Computed values

When Ti3V3MoNi (space group R-3) is calculated with DFT-PBEsol (remark: without LO-TO splitting), the highest zone-center phonon frequency is 334 cm⁻¹.